Simulation summary

Crystal  Space group  Case  Method  Remark  Formation energy E_f [eV]
filled skutterudite CaFe4Sb12  -  neutral Ca_i defect, 34-atom supercell, elemental reference states  DFT-PBEsol  -  -0.20
Ti2IrRh9  P4/mmm  neutral Rh_Ir defect, 48-atom supercell, elemental reference states  DFT-r2SCAN  -  0.02
Pt5B2  P-1  neutral Pt_i defect, 28-atom cell, B-rich growth conditions  DFT-HSE06  doubtful: it includes the strain energy of another functional's geometry  2.11
Rh4NiSi2  R-3m  neutral V_Rh defect (5-fold site), 28-atom supercell, elemental reference states  DFT (LDA)  doubtful: it includes the strain energy of another functional's geometry  0.85
Sr2AuAg3Al4  P-4m2  neutral Al-on-Ag antisite (5-fold site), 30-atom cell, from the pure elements  r2SCAN+SOC  doubtful: it includes the strain energy of another functional's geometry  -0.15
Sr2Zn3O5  Immm  neutral V_Zn defect (4-fold site), 50-atom supercell, elemental reference states  DFT-HSE06  doubtful: it includes the strain energy of another functional's geometry  4.67
TaV2W3  P4/mmm  neutral C interstitial, 24-atom cell, from the pure elements  r2SCAN+SOC  -  -0.46
TaWMoSi6  I4mm  neutral V_Si defect (next to 1 Mo, 5 Si and 4 W), 36-atom supercell, elemental reference states  DFT-HSE06  doubtful: it includes the strain energy of another functional's geometry  3.41
ordered Ga2.5Al0.5N2As  Cm  neutral V_As defect (next to 2 Al and 2 Ga), 36-atom supercell, elemental reference states  optB88-vdW  doubtful: it includes the strain energy of another functional's geometry  -0.54
Nb2WCo9  R3m  neutral V_Co defect (site 3 of 3), 36-atom supercell, elemental reference states  DFT-PBEsol  -  2.12
ordered Sn0.25Si0.25Ge0.5  Amm2  neutral H_i defect, 32-atom supercell, elemental reference states  r2SCAN+SOC  doubtful: it includes the strain energy of another functional's geometry  1.37
Hf2TaSe4Te2  P3m1  neutral Se vacancy (site 3 of 4), 36-atom cell, from the pure elements  r2SCAN+D3(BJ)  -  4.19